Simulation summary

Within DFT (r2SCAN), Ca2 Ir1 Zn2 (Immm, No. 71) is found to have a mean atomic volume of 21.2 Å^3/atom.